Simulation summary

formula, case, method, remark, transition-state energy (relative to the separated reactants) [eV], activation barrier (from the adsorbed state) [eV], "shift of the transition-state energy by the inhibitor (inhibited less uninhibited surface, each at its best site) [eV]"
a-SiO₂ with a surface OH coverage of 4.1 per nm², "reaction O-H* + HfCl4 → O-HfCl3* + HCl at a full inhibitor layer of butyltrihydroxysilane (bound by Si(nBu)(OH)3 + H* → SiC4H11O2* + H2O; 2.8 per nm²), less one molecule per cell,, 1.45 nm² of surface per supercell", ωB97M-V//r2SCAN+rVV10, not checked against measurements; one patch of a glass that a learned potential made; the slab has a lower form; the top may be a constrained point on the way into the layer, -1.08, 0.68, -0.37